DFT results

1. 3C-carborundum, substitutional platinum impurity at the carbon site, charge +1, 1 unpaired electron, no free-carrier scattering: HSE06 (partly with r2SCAN force constants) + T-matrix and Boltzmann transport (remark: the same calculation in r2SCAN missed its lab check on dopants that give free carriers; the defect's scattering is probably a little low; leaves out scattering by the defect's spin or reorientation; from a small supercell, whose images affect the defect strongly) defect density threshold for 10% suppression of κ_ph at T = 300 K 2.1e+18 cm⁻³, defect density threshold for 50% suppression of κ_ph at T = 300 K 3.1e+19 cm⁻³
2. zinc-blende SiGe, substitutional phosphorus impurity at the germanium site paired with oxygen in an interstitial position, an ordered alloy, in its lowest form at each charge: r²SCAN (remark: not checked against measurements) ΔV_rel (q = +1, E_F = E_V) 7.4 Å³, relaxation volume in charge state +1 with the Fermi level at the conduction band minimum 4.6 Å³, lowest (most negative or least positive) strain derivative of the formation energy among defect orientations, (001) biaxial tension, charge state +1, Fermi level at the valence band maximum -58 meV/%, (dE_f/dε_∥)_max over orientations, (001) biaxial strain, tension positive, q = +1, E_F = E_VBM -47 meV/%, dE_f/dε for uniaxial stress ∥ [110] (ε > 0 in tension, q = +1, E_F = E_VBM, min. over orientations) -75 meV/%, upper limit over orientations of the formation energy vs. tensile strain slope, uniaxial stress along [110], charge +1, Fermi energy at the valence band edge 20 meV/%
3. dried amorphous SiO2, with strained, exposed Si and 1.4 free OH per nm², C atom (bonded to 3 C and Hf; one of 2 alike) of intact adsorbed Hf(MeCp)2Me(OMe), coverage 0.69 per nm²: PBEsol ΔSCF on r2SCAN+rVV10 geometries (remark: not checked against measurements; one small patch, and a learned potential made the glass; the surface is metastable, as it has a lower form) core-level C 1s binding-energy shift (relative to C bonded to 3 C and Hf in gaseous Hf(MeCp)2Me(OMe)) -0.26 eV
4. amorphous indium gallium oxide with an atomic In:Ga ratio of 1:2, In atom (neighbours O at 2.08, 2.10, 2.13 and 2.20 Å; nearest metal Ga at 3.16 Å; 2.15 Å from the defect) at an O vacancy (charge +1; the missing O was bonded to 1 In and 2 Ga; nearest metals Ga at 1.7 Å, In at 2.1 Å, Ga at 2.5 Å, In at 3.1 Å and Ga at 3.6 Å): r²SCAN (remark: not checked against measurements; a learned potential made the glass; this method's Ga and In couplings were 30 to 70% too small in two measured radicals; the isotropic part lacks core polarization; this form is never the stable one in HSE06) ¹¹⁵In isotropic hyperfine coupling constant 1382 MHz, ¹¹⁵In HFCC (smallest-magnitude principal component) 1330 MHz, A_mid(¹¹⁵In) (hyperfine principal value of intermediate magnitude) 1331 MHz, principal value of A(¹¹⁵In) with the largest magnitude 1485 MHz
5. HfO2(-111) (monoclinic, hydroxylated, 2.3 terminal OH nm⁻² + 2.3 bridging OH nm⁻²), Mo atom (in ClMoO2; bonded to 2 O and Cl, and to 2 O of the surface) of the adsorbed product of the step O-H* + MoO2Cl2 → O-MoO2Cl* + HCl, coverage 0.76 per nm²: r2SCAN on r2SCAN+rVV10 geometries (remark: the product may have lower forms) ground-state QTAIM charge of Mo 2.63 e
6. bixbyite indium sesquioxide, substitutional nitrogen impurity at the oxygen site paired with a substitutional nitrogen impurity at the oxygen site, charge +3, spin 1/2, about C1 symmetry, nucleus: N with 1 N at 1.18 Å and 2 In at 2.40 to 2.45 Å, part of the defect and with the most spin: r2SCAN on HSE06 geometries ¹⁴N NQCC 4.91 MHz, ∫(ρ↑ − ρ↓) dV over the atom's Voronoi cell 0.421 electrons
7. the aqueous cleavage of the Hf-O bond of Hf(OH)3-OTi(OH)3 (a cluster model of doped or mixed HfO2) by HF2⁻, 3 further explicit waters, etchant at 1 mol/L, a path on which the metal first binds the new group: LC-ωPBE-D3(BJ)/SMD//B3LYP-D4 (remark: this method missed its lab check; the change with temperature is unreliable; another path, with a much lower barrier, may be taken instead; the metal has fewer neighbors than in many solids, so may react far more easily than its film; the metal may hold too few waters; ωB97M-V's barriers on metals are below measured ones; forms with a further bridge, which can be much lower, were left out) log10 of the pseudo-first-order Eyring rate constant per bond in s⁻¹ at 80 °C and 1 mol/L etchant 2.5
8. the reaction Al(C2H5)2(acac)* → Al(C2H5)(acac)* + C2H5* on Al/Ir-terminated IrAl(110), acac: acetylacetonate: optB88-vdW//rev-vdW-DF2 (remark: this method puts whole depositions too far uphill; a bond is so stretched that an adsorbate may be little more than its pieces) energy change of the surface reaction, each species adsorbed on its own -0.81 eV
9. rearranged amorphous Si3N4 with NH2 and NH groups, one impact of a neutral 25 eV Ar atom, incident along the normal, on a line that passes 1.12 Å from N 4.2 Å below the top and 0.41 Å from Si 5.2 Å below the top, slab at 0 K, at the moment of the greatest force on the projectile: r2SCAN molecular dynamics (remark: one trajectory, not a mean; a learned potential made the glass) force acting on the projectile 17.1 eV/Å, distance from the impinging particle to its closest nitrogen neighbor 1.86 Å, projectile depth below the topmost host atom (negative if above) 3.20 Å
10. the gas-phase reaction SnMe3(nBu) → SnHMe3 + C4H8, C4H8: 1-butene: CCSD(T)//PBE0-D3(BJ) (remark: not checked against measurements) reaction enthalpy at 298 K 100.4 kJ/mol
11. a-Al2O3 (7.2 OH/nm²), reaction O-[C3H9Si]* + Mo(MeCp)(CO)2(NO) → O-Mo(CO)2(NO)* + [C3H9Si]MeCp (Mo(MeCp)(CO)2(NO) = dicarbonyl(methylcyclopentadienyl)(nitrosyl)molybdenum) at a full inhibitor layer of (dimethylamino)trimethylsilane (bound by SiMe3(NMe2) + H* → SiC3H9* + C2H7N; 2.7 per nm²), 1.11 nm² cell: optB88-vdW//r2SCAN+rVV10 (remark: not checked against measurements; one patch of a glass that a learned potential made; the slab has a lower form) E_TS − E(separated reactants) 2.34 eV, transition-state energy relative to the adsorbed state 3.28 eV, E(adsorbed products) − E(separated reactants) 1.14 eV, energy of the separated products relative to the separated reactants 2.32 eV
12. gas-phase reaction AsH2(tBu) + H2O → AsH2(OH) + isobutane: PBE0-D3(BJ) magnitude of the imaginary vibrational frequency at the first-order saddle point 1041 cm-1, d(O-H) of the breaking bond in the transition state 1.101 Å, d(As-C) of the breaking bond in the transition state 2.581 Å, R_TS(C-H) for bond formation 1.573 Å, R_TS(As-O) for bond formation 2.103 Å
13. the reaction Ta(CH3)3Cl2(g) + 2 Si3H8(g) → TaSi2(s) + SiCl2(g) + 3 SiH3CH3(g) + 7/2 H2(g): ωB97M(2) with measured sublimation enthalpies and rev-vdW-DF2's formation energy of the solid (remark: the same calculation in ωB97M-V missed its lab check) ΔH_298K for the reaction -2.71 eV
14. Si–O scission in Si(CH3)3-OSi(CH3)3 by OH⁻(aq), 3 further explicit waters, etchant at 1 mol/L, associative path: ωB97M-V/C-PCM//B3LYP-D4 (remark: this method missed its lab check) maximum Gibbs energy rise from the reactants or any minimum to a later transition state at 25 °C 91.2 kJ/mol, log10 of the pseudo-first-order Eyring rate constant per bond in s⁻¹ at 25 °C and 1 mol/L etchant -3.2
15. the gas-phase dissociative electron attachment e⁻ + SiCl3(OMe) → SiCl3⁻ + OCH3: r2SCAN-D4//ωB97X-D3(BJ) (remark: not checked against measurements) thermochemical threshold E_th(0 K) 1.97 eV
16. pair of neutral Li and Au atoms in vacuum, lowest electronic state found: scalar-relativistic r2SCAN excitation energy from the lowest to the next electron configuration found at 0.9 Å 0.92 eV
17. Ir [Fm-3m], free-standing 1.78 nm thick (111) film, 8 atomic layers, with 7.8 N atoms/nm² adsorbed in an ordered layer on the top face, 300 K, current along [1-21]: r²SCAN (remark: not checked against measurements; the adsorbed layer is unstable against desorbing as molecules) ballistic Landauer conductance per unit width at μ − E_F = -0.2 eV 34.4 G₀/nm, ballistic Landauer conductance per unit width at μ − E_F = -0.1 eV 34.6 G₀/nm, ballistic Landauer conductance per unit width at μ − E_F = +0.1 eV 33.6 G₀/nm, ballistic Landauer conductance per unit width at μ − E_F = +0.2 eV 34.4 G₀/nm
18. substitutional N at the O site in amorphous InGaZnO4, at an O site originally bonded to Zn at 1.97 Å, In at 2.06 Å, In at 2.20 Å, In at 2.21 Å: HISS (remark: a learned potential made the glass; not checked against measurements, and a related check on crystals missed; a single hole may be bound too weakly; one site in one model) charge-state transition level (+/0) under the CBM 2.31 eV, charge-state transition level (0/−) under the CBM 1.48 eV, charge-state transition level (+/0) referenced to the VBM 0.96 eV, charge-state transition level (0/−) referenced to the VBM 1.79 eV
19. OH-terminated wurtzite ZnO(0001) (5.6 bridging OH nm⁻²), band of the O-H stretch of OH bonded to three Zn (one mode per cell) at the reacting site after the step O-H* + MoO2Cl2 → O-MoO2Cl* + HCl, 1.1 nm² cell: rev-vdW-DF2 (remark: the slab has an unscreened polarization field; the product may have lower forms) average length of the stretching bonds 0.973 Å
20. cubic boron monophosphide, substitutional ruthenium impurity at the boron site, charge +1, no free-carrier scattering, 1e20 defects/cm³: r2SCAN + T-matrix and Boltzmann transport (remark: this method missed its lab check on dopants that give free carriers) κ_lat at 300 K with the defects modeled as pure mass disorder 146 W m-1 K-1, κ_L (300 K, defect IFC perturbation only) 286 W m-1 K-1
21. sinoite (disilicon dinitride oxide), silicon vacancy defect, charge +1, spin 1/2, about C1 symmetry, nucleus: Si with 1 O at 1.62 Å and 3 N at 1.71 to 1.74 Å, 3.49 Å from the atom with the most spin: PBEsol on HSE06 geometries (remark: the state is in doubt; the isotropic part lacks core polarization) ²⁹Si isotropic hf coupling (A_xx + A_yy + A_zz)/3 8.77 MHz, anisotropic ²⁹Si hyperfine constant b (A∥ = a + 2b) -0.35 MHz
22. cation-codoped polar orthorhombic Hf0.5Zr0.5O2 containing Sc (12.5% of cation sites) and Nb (12.5% of cation sites), stress-free, one quasi-random Hf12Zr12Sc4Nb4O64 cell, single domain, axis 1 the long one and 3 along the polarization as counted from fluorite: GGA-PBEsol (remark: not checked against measurements) piezoelectric coefficient e33 -1.48 C/m2, piezoelectric coefficient e31 -2.04 C/m2, piezoelectric coefficient e32 -1.78 C/m2, piezoelectric coefficient e15 -0.37 C/m2, piezoelectric coefficient e24 0.75 C/m2
23. clean Cu(111), reaction HfCp(NMe2)3 → C11H22HfN3* + H* (by C-H scission; HfCp(NMe2)3 = (cyclopentadienyl)tris(dimethylamido)hafnium) at a full inhibitor layer of benzenethiol (bound by PhSH → C6H5S* + ½ H2; 5.4 per nm²), less one molecule per cell,, 1.48 nm² cell: r2SCAN+rVV10 (remark: not checked against measurements; a higher saddle may lie on the way; a surface atom is drawn up, over an unknown barrier; an unconfirmed saddle) E_TS − E(separated reactants) 2.37 eV, transition-state energy relative to the adsorbed state 3.06 eV, ΔE_TS = E_TS(with inhibitor) − E_TS(without inhibitor), best site on each surface 3.01 eV
24. rock-salt lead sulphide, substitutional tin impurity at the lead site: r2SCAN+rVV10 Bader charge on Sn for defect charge state q = +2 1.66 e, Bader charge on Sn for defect charge state q = 0 1.08 e
25. monoclinic (P21/c) Hf0.5Zr0.5O2 where V occupies 6.25% of the cation sites and N occupies 3.12% of the anion sites, stress-free, one quasi-random Hf15Zr15V2O62N2 cell: r2SCAN+rVV10 (remark: not checked against measurements) mean optical dielectric constant 4.93
26. Ti(CH2)(CH3) on the Si-terminated (021) facet of TiSi2 in the C49 structure (axis convention a < c < b): rev-vdW-DF2 r(Ti–H) within the adsorbate 2.10 Å
27. clean (10-10) face of GaN, reaction Zn (adatom) + Ga (top layer) → Zn (top layer) + Ga (adatom) (an adatom's exchange into the top layer), 1.32 nm² cell: r2SCAN+rVV10 Bader charge on the reacting Ga atom in the transition state 0.83 e, Bader charge on the reacting Zn atom in the transition state 0.80 e
28. bare Ru(0001), reaction Ru(EtCp)2 → C14H17Ru* + H* (by C-H scission; Ru(EtCp)2 = bis(ethylcyclopentadienyl)ruthenium) at a full inhibitor layer of trimethylamine (bound by NMe3 → C3H8N* + ½ H2; 3.2 per nm²), less one molecule per cell,, 1.57 nm² cell, gas at 10 Pa: transition-state theory on rev-vdW-DF2//r2SCAN+rVV10 (remark: not checked against measurements; with estimated vibrations) Arrhenius activation energy of the surface reaction starting from the adsorbed state at 250 °C 0.17 eV, decadic logarithm of the rate coefficient in s⁻¹ for reaction out of the adsorbed state at 250 °C 11.2, log10 of the back-reaction rate constant in s⁻¹ at 250 °C 8.3, log10 of the fraction of impinging molecules that react at 250 °C -0.4
29. a-Ta2O5 (4.7 OH/nm²), reaction O-H* + HfCl4 → O-HfCl3* + HCl at a full inhibitor layer of acetic acid (bound by AcOH + OH* → C2H3O2* + H2O; 3.9 per nm²), less one molecule per cell,, 1.27 nm² cell: HSE06-D3(BJ)//r2SCAN+rVV10 (remark: not checked against measurements; one patch of a glass that a learned potential made; other bonds change too; the slab has a lower form) E(adsorbed products) − E(separated reactants) -2.08 eV, energy of the separated products relative to the separated reactants -1.59 eV
30. interstitial H in amorphous In-Ga oxide (In:Ga = 1:1): HSE (remark: a learned potential made the glass; not checked against measurements) σ over sites of the lowest single-hop barrier, proton hopping to another O, charge +1 0.29 eV
31. the gas-phase reaction Ta(NMe2)5 → Ta(NMe2)4 + NMe2: a collision-limit estimate on r2SCAN-D4//PBE0-D3(BJ) (remark: not checked against measurements) upper-bound log10 k(p→∞) at 200 °C, with k in s⁻¹ -8.7, upper-bound log10 k(p→∞) at 300 °C, with k in s⁻¹ -3.6, upper-bound log10 k(p→∞) at 400 °C, with k in s⁻¹ -0.1
32. cubic SrIrP [P2_13, no. 198], r2SCAN structure: LAK average carrier speed at the Fermi level 5.19 ×10⁵ m/s